Calculated properties

sapphire (alumina), nitrogen interstitial (Nᵢ), charge +1, spin 1, about C1 symmetry, nucleus: Al with 5 O at 1.78 to 2.00 Å and 1 N at 1.90 Å, 1.9 Å from the atom with the most spin
functional: r2SCAN on HSE06 geometries
remark: a lower, rearranged state exists; the ground state is unsure; the sign means little, as η is near 1
²⁷Al quadrupolar coupling constant: -6.49 MHz

aluminum nitride (AlN), vacancy-carbon pair (VN–CN), charge -1, spin 1/2, about Cs symmetry, nucleus: Al with 3 N at 1.89 to 1.91 Å, 3.07 Å from the atom with the most spin
functional: HSE06
²⁷Al quadrupolar coupling constant: 5.59 MHz
EFG asymmetry parameter η: 0.78
atomic spin population (Voronoi partitioning): 0.159 electrons
spin-up minus spin-down s occupation in the atom's PAW sphere: 0.021 electrons
N_p↑ − N_p↓ in the atom's PAW sphere: 0.031 electrons
d-orbital spin population in the atom's PAW sphere: 0.007 electrons